First-principles data

[RPBE at r²SCAN's lattice] 4H-SiC (space group P63mc), B on Si's site next to interstitial C, 4H polytype, charge +1, Cs symmetry: shortest B–C bond length at the defect = 1.463 angstrom
[r2SCAN] diamond (C), interstitial boron, charge state +1, Cs symmetry, close to C2v (remark: the structure may be metastable in r2SCAN): shortest B–C bond length at the defect = 1.319 angstrom, total spin moment m_spin = 0 μ_B